Formula	Functional	Remark	Thermodynamic energy threshold E_thr at 0 K [eV]
gas-phase ion-pair formation e⁻ + InMe2(OtBu) → InMe2⁺ + OtBu⁻ + e⁻	PBE0-D3(BJ)//ωB97X-D3(BJ)	not checked against measurements	7.43